Computed values

crystal & case & theory & mean chlorine-molybdenum bond length to the surface before the kick [Å] & atoms-in-molecules (AIM) charge on the kicked Cl before the impulse [e] & mean partial charge from Bader analysis on the molybdenum attached to it before momentum transfer [e] \\
\hline
1L MoS$_{2}$ + 2.9 Cl nm⁻² & recoil ejection of Cl from the surface, chlorine at a depth of 4.29 Å from the slab's highest atom, attached through 2 Cl–Mo bonds, recoiling perpendicularly outward, 0 K, 1.40 nm² cell & r²SCAN & 2.46 & -0.47 & 1.21 \\